Computed values

| Compound | Case | Theory | Remark | Initial-state term of ΔE_B(C 1s) relative to the same atom in the defect-free model [eV] | ΔE_B^final(C 1s), screening term only, vs. the same atom without the defect [eV] |
|---|---|---|---|---|---|
| SiO2 on (1-100) 4H-SiC | C atom (bonded to 3 Si at 1.78 to 1.79 Å; 3.4 Å from the defect's centre; 1.2 Å into the 4H-SiC from the interface) at interstitial C (charge -1; spin moment 1 μB; 1.2 Å into the amorphous SiO2 from the interface) in a stack | PBEsol ΔSCF on HSE06 geometries | atoms' shifts narrowly missed their lab check; one small model of the interface | -3.26 | -0.34 |